DFT results

When Nb8 Rh1(110) surface (I4/mmm, No. 139) (13.7 Å slab) is calculated with r2SCAN, the vacuum work function is 4.58 eV.
We ran PBEsol on As2 Ca1 (Pnma, No. 62) and found that its volume is 22.1 Å^3/atom.